DFT results

* ordered AlP₀.₇₅Sb₀.₂₅ (space group Cm, #8): r2SCAN volume per atom 22.5 Å³/atom
* VMoCo₄ (space group C2/m, #12): PBE volume per atom 11.8 Å³/atom